{"formula": "hydroxylated wurtzite ZnO(0001) (5.6 bridging OH/nm²)", "case": "surface Zn atom (bonded to 4 O; 1.3 Å below the adsorbate-free surface's top heavy atom; one of 3 alike) beside intact adsorbed Mo(CO)6, coverage 0.92 per nm²", "xc": "r2SCAN on r2SCAN+rVV10 geometries", "remark": "the slab has an unscreened polarization field; a bond of the surface opens", "Bader charge of Zn (ground state) [e]": 1.30, "Bader charge of Zn (with the core hole, counting its charge) [e]": 1.89, "range of the initial-state Zn 2p3/2 shifts over the like atoms (highest less lowest) [eV]": 0.07}